DFT-PBEsol gives wurtzite BeS (P63mc) (remark: without LO-TO splitting) a highest Γ-point phonon frequency of 611 cm^-1.
DFT-PBE gives Ge2SnTiO6 (Amm2) (remark: without LO-TO splitting) a highest Γ-point phonon frequency of 713 cm^-1.